Computed values

At the TPSS level, Ti substituting for Sn in delta-AuSn in P63/mmc (12.5% Ti) shows a density of states within about 0.4 eV of the Fermi energy of 0.536 states/eV per atom.
At the r2SCAN+rVV10 level, substitutional tungsten on the niobium site (W$_{Nb}$) (site 1 of 2) in hexagonal NbSe$_{2}$ in P6$_{3}$/mmc, No. 194 (6.25% W-doped) shows a density of states within about 0.4 eV of the Fermi energy of 0.601 states/eV per atom.
According to PBEsol+D3(BJ), the (010) surface of orthorhombic Ag$_{2}$GeS$_{2}$Te in Imm2, No. 44 (11.9 Å thick layer) has a conduction band minimum below the vacuum level of 4.81 eV.
At the DFT-PBEsol level, a neutral zirconium-on-niobium antisite (Zr$_{Nb}$) in trigonal Zr$_{4}$TiNbN$_{6}$ in P3m1, No. 156 (48 atoms per supercell, pure elements as reference) shows an energy of formation of -1.54 eV.
At the r2SCAN+D3(BJ) level, the (101) surface of CaRhAsF in P4/nmm (10.8 Å film) shows a density of states within about 0.2 eV of the Fermi energy of 0.211 states/eV per atom.
At the DFT-PBEsol level, the (110) surface of cubic Mn$_{2}$IrAl in F-43m, No. 216 (8.3 Å thick layer) (remark: doubtful) shows a density of states within about 0.2 eV of the Fermi energy of 0.890 states/eV per atom, a spin polarization P close to the Fermi level of 22.71 % and a maximum atom-resolved spin moment of 3.394 μ_B.
At the PET-OMat-S (machine-learned potential) level, tetragonal VPt$_{7}$ in I4/mmm, No. 139 shows a lowest zone-centre optic mode frequency (negative when imaginary) of 78.43 cm^-1.
At the DFT-HSE06 level, monoclinic ZnCd$_{5}$S$_{2}$SeTe$_{3}$ in Cm, No. 8 shows a ΔH$_{f}$ of -0.64 eV per atom.
According to SG4, S substituting for P in TiPt5P in P4/mmm (1 in 4) has an energy of substitution of 2.04 eV.
At the DFT-HSE06 level, a (001) film of ZrIr2Si (about 10 Å thick (on the ordered crystal's own axes), with Ru for the outermost Ir) shows an E$_{vac}$ − E$_{F}$ of 3.35 eV.
According to DFT-r2SCAN, substitutional titanium on the tin site (Ti$_{Sn}$) in a sheet of HfZrSnS$_{6}$ (1 in every 4 substituted) has a lattice constant a of 6.338 Å, a thickness d from the bottommost to the topmost atom of 2.909 Å, a ⟨d$_{NN}$⟩ (dopant site, 6-fold coordination) of 2.460 Å and a relative variation of the area per atom of -1.117 %.
At the DFT-r2SCAN level, a neutral native sulfur interstitial (S$_{i}$) in trigonal Nb$_{2}$CuCS$_{2}$ in P3m1, No. 156 (supercell size: 24 atoms) shows a density of states within about 0.4 eV of the Fermi energy of 0.245 states/eV per atom.
At the HSEsol level, the (100) surface of orthorhombic ordered Mg$_{0.2}$Cd$_{0.4}$Hg$_{0.4}$S in Imm2, No. 44 (8.2 Å thick layer) shows a theoretical band gap of 2.06 eV.
According to HSE12s, tetragonal Sc$_{2}$Cu$_{2}$Sn in P4/mbm, No. 127 has a theoretical band gap of 0.00 eV.
At the mBEEF level, substitutional scandium on the copper site (Sc$_{Cu}$) in cubic Cu$_{3}$AsS$_{4}$ in P-43m, No. 215 (1 in every 12 substituted) (remark: doubtful: the cell isn't fully relaxed) shows a density of states within about 0.4 eV of the Fermi energy of 0.339 states/eV per atom.
At the LDA (VWN) level, the (110) surface of tetragonal RuCuGa$_{2}$ in P4/mmm, No. 123 (8.8 Å thick layer) (remark: doubtful: it includes the strain energy of another functional's geometry) shows a surface energy per unit area of 1.47 J m-2.
According to PET-OMAD-S (machine-learned potential), the (100) surface of tetragonal V$_{2}$WSi$_{2}$ in P4/mbm, No. 127 (16.1 Å thick layer) has a surface energy per unit area of 2.60 J m-2.
According to DFT-r2SCAN, a neutral aluminum-site vacancy (V$_{Al}$) (next to 12 Ti) in monoclinic Ti$_{8}$Al$_{3}$ in C2/m, No. 12 (supercell size: 33 atoms) has an average outward movement of the atoms coordinating the defect site of 0.037 Å and a largest atomic shift in the host crystal of 0.053 Å.
At the DFT-PBEsol level, substitutional sulfur on the antimony site (S$_{Sb}$) (8-fold site) in monoclinic BaSnZnSb$_{2}$ in Cc, No. 9 (1 in every 12 substituted) (remark: doubtful) shows a density of states within about 0.4 eV of the Fermi energy of 0.232 states/eV per atom.
According to DFT-r2SCAN, Zr3Ti3GaBiSb in P-6 has a ρ$_{calc}$ of 7.418 g/cm³, a mean NN distance of 2.755 Å, a lattice constant a of 7.300 Å, a lattice constant c of 3.967 Å, an average distance from Sb to its 9 nearest neighbors of 2.940 Å and an average distance from Bi to its 9 nearest neighbors of 2.980 Å.
According to DFT (LDA), the (100) surface of tetragonal CaMg$_{2}$Cu$_{4}$ in I4/mmm, No. 139 (13.1 Å thick layer) has an E$_{vac}$ − E$_{F}$ of 4.25 eV.
At the r2SCAN+SOC level, a neutral Ba vacancy (next to 6 Au and 6 P) in Ba3Au2Zn2P4 in P-3m1 (33-atom cell) shows a density of states within about 0.4 eV of the Fermi energy of 0.129 states/eV per atom.
At the DFT-r2SCAN level, HfV2Ag2 in Cmcm shows a ΔH$_{f}$ of 0.11 eV per atom.
According to DFT (LDA), the (010) surface of monoclinic CaMnF$_{6}$ in C2/m, No. 12 (8.6 Å thick layer) has an ionization energy of 7.11 eV.
According to EV93, a (100) surface slab of BaSr$_{8}$Ca$_{4}$ (around 7 Å in thickness, indices relative to the ordered structure's axes, outermost Ca exchanged for Eu) has an E$_{vac}$ − E$_{F}$ of 2.32 eV.
According to DFT-r2SCAN, a neutral Ga interstitial in BaGaAlS4 in P4/nbm (28-atom cell) has a total magnetization of the cell of 1 μ_B.
At the DFT-r2SCAN level, the (100) surface of Pt4CuGa in C2/m (5.5 Å film) shows a surface energy per unit area of 1.77 J m-2.
At the PBEsol+DMFT level, orthorhombic AgCrTiS$_{4}$ in I2$_{1}$2$_{1}$2$_{1}$, No. 24 shows a long-time d-shell moment in the paramagnet (maximum over sites) of 3.063 μ_B and a maximum equal-time d-shell moment of 3.288 μ_B.
At the vdW-DF3-opt1 level, the (110) surface of cubic MgRhNiIn in F-43m, No. 216 (8.8 Å thick layer) shows a density of states within about 0.2 eV of the Fermi energy of 0.533 states/eV per atom.
At the optPBE-vdW level, Cu8Ti2Pt in C2/m (remark: doubtful: it includes the strain energy of another functional's geometry) shows a ΔH$_{f}$ of -0.07 eV per atom.
According to OFR2, Ag2SnAsSe4 in P1 has a density of states within about 0.4 eV of the Fermi energy of 0.400 states/eV per atom.
According to DFT-HSE06, a neutral oxygen-site vacancy (V$_{O}$) (next to 1 In, 1 Mo and 1 Sb) in orthorhombic MoIn$_{2}$SbO$_{8}$ in Cmmm, No. 65 (supercell size: 24 atoms) (remark: not the ground state) has a theoretical largest energy gap near the Fermi level of 1.829 eV, a theoretical gap between the highest occupied and lowest unoccupied levels of 1.829 eV, a total magnetization of the cell of 2 μ_B and a maximum atom-resolved spin moment of 0.598 μ_B.